First-principles data

[r2SCAN meta-GGA] orthorhombic RuLaC2 in Amm2, no. 38: distance between nearest carbon atoms = 1.38 Å, NN Ru–C separation = 2.02 Å, NN La–C separation = 2.85 Å